crystal & system & theory & remark & harmonic vibrational frequency [cm^-1] \\
\hline
hydroxylated (101) face of α-cristobalite SiO$_{2}$ with 4.9 OH nm⁻² present as single silanols & band of the Si-O stretch of O bonded to Ru and Si (one mode per cell) at the reacting site after the step O-Ru(C5H5)(CO)2* + H2O → O-Ru(OH)(CO)2* + CpH (earlier: RuCpEt(CO)2 binds at O-H and loses Et as C2H6), 1.6 nm² per periodic cell & PBEsol & such values missed their lab check in r2SCAN+rVV10; the product may have lower forms & 981 \\